In2AsSb [R3m], (11-20) surface, 8.9 Å thick layer
functional: PBE+D3(BJ)
CBM depth below vacuum: 3.81 eV

titanium nitride, sulfur dopant on a nitrogen site, sublattice concentration 1/16
functional: PBEsol
cell parameter a: 4.258 angstrom
mean dopant–neighbour distance over the 6 closest atoms: 2.313 angstrom
volumetric strain based on volume per atom: 3.746 %

Al2GaScO6 [R3]
functional: LDA
cell parameter a: 4.918 angstrom
c lattice constant: 13.38 angstrom

K3Cs [P4/mmm]
functional: PBE
E_form: 0.01 eV/atom

SrCa [P4/mmm], (110) surface, 8.6 Å film
functional: PBEsol
work function φ: 1.14 eV

ZnMg3S4 [Pm-3m], indium dopant on a magnesium site, with 16.7% indium
functional: r2SCAN+D3(BJ)
calculated max. energy gap near E_F: 0.382 eV
calculated highest occupied to lowest unoccupied eigenvalue gap: 0.000 eV

B2 ZnCu, (110) surface, 12.3 Å thick layer
functional: PBE+D3
remark: doubtful: it includes the strain energy of another functional's geometry
γ_surf: 1.76 J/m²

Al2GaBAs4 [Cm], neutral vacant aluminum site (site 2 of 2), periodic cell with 32 atoms
functional: WC
highest spin magnetic moment among all atomic sites: 0.413 μB

PtS2 [P-3m1], sheet, 3 layers
functional: HSE06
IP: 5.82 eV

Ti4C3N [R-3m], (11-20) surface, 7.6 Å thick layer
functional: PBE
work function φ: 3.57 eV

Sn2SiGe3N8 [Pm]
functional: r2SCAN
Γ-point frequency of the computational cell's topmost phonon branch: 930.8 cm^-1
alloy formation enthalpy from the Pm parent compounds SnGe2N4 and SnSi2N4: 13.18 meV/atom

zincblende SnGe, (110) surface, H-passivated thin film, t = 4.3 Å
functional: PBE+SOC
CBM depth below vacuum: 3.35 eV

ZnCdTe2 [P3m1], (11-20) surface, 13.3 Å thick layer
functional: PET-OMAD-S (machine-learned potential)
γ_surf: 0.22 J/m²

Sc3RuIr2P3 [Amm2], As substituting for P (next to 4 Ir, 2 Ru and 3 Sc), 8.33% As
functional: vdW-DF-C09
density of states N(E) averaged over approximately E_F ± 0.4 eV: 0.458 states/eV per atom

CdHgSe2 [P3m1], (11-20) surface, 8.7 Å film
functional: LDA
remark: doubtful: it includes the strain energy of another functional's geometry
γ_surf: 0.37 J/m²

GeSiN2O [P21], (001) surface, 9.6 Å film
functional: PBEsol
CBM depth below vacuum: 3.84 eV